First-principles data

CuNi3Si2 in P6/mmm was studied in MACE-MPA-0 (machine-learned potential), where its lowest optical-branch frequency at the BZ center (negative for an imaginary mode) equals 56.26 cm⁻¹.
Within hybrid DFT (HSE06), ordered ZrTaSi0.5Ge0.5 in Imma is found to have an atomic volume of 18.3 Å³ per atom.
Within hybrid DFT (HSE06), MgNi4Sb in C2/m (in the unit cell of Ni4ZnSb) is found to have a calculated VBM–CBM gap of 0.00 eV.
ordered Sr0.5Ca0.5ZnCl4 in I-4 was studied in DFT (PBEsol), where its Voigt–Reuss–Hill shear modulus equals 14.97 GPa, its Young's modulus (Voigt–Reuss–Hill average) equals 39.85 GPa, its max. Γ phonon freq. (computed cell) equals 289.2 cm⁻¹, its mixing energy relative to SrZnCl4 and CaZnCl4 in the I41/a structure equals 2.724 meV per atom, its Poisson's ratio νH in the Hill approximation equals 0.331 and its speed of sound (longitudinal, polycrystalline) equals 4.324 km/s.